[RPBE//rev-vdW-DF2] the reaction CH3NCH* → CH3N* + CH* on Si-terminated CoSi2(111) precovered with 13.5 Si per nm², 1.12 nm² cell (remark: the surface itself rearranges): activation barrier from the adsorbed reactant = 1.27 eV, reverse activation barrier from the separately adsorbed products = 2.00 eV, energy of the transition state less that on the clean surface, both relative to the gas = -0.05 eV
[rev-vdW-DF2] reaction Ir(C2H4)(Cp)* → Ir(C2H4)* + (Cp)* on Al/Ir-terminated IrAl(110) (remark: this method missed its lab check): activation barrier from the adsorbed reactant = 0.76 eV
[rev-vdW-DF2] CH₃CH₂C* → CH₃CHC* + H* on C49 TiSi₂(021) (Si-terminated, a < c < b setting) (remark: this method missed its lab check): activation barrier from the adsorbed reactant = 1.03 eV
[r2SCAN+rVV10//rev-vdW-DF2] reaction CF3C(O)2CHC(CF3)O* → hfac* + O* on Ir(111), hfac: hexafluoroacetylacetonate (remark: the same calculation in rev-vdW-DF2 missed its lab check): activation barrier from the adsorbed reactant = 0.71 eV